Simulation summary

Compound, Symmetry, System, Theory, Remark, "Distance from the As atom to its nearest neighbour, In (charge 0) [Å]", Displacement of the As atom from the lattice site (charge 0) [Å]
gamma-InSe, "R3m, #160", "As_Se defect, Wyckoff 3a site, 3-fold coordinated by In, mean neighbour distance 2.65 Å", DD-RSH-CAM, this charge state isn't settled, 2.60, 0.16